Computed values

monoclinic hafnium dioxide [P21/c] by DFT (r2SCAN) → shortest distance between hafnium and a neighbouring atom 2.041 Å
Hf3N4 [C2/m] by DFT (r2SCAN) → shortest distance between hafnium and a neighbouring atom 2.099 Å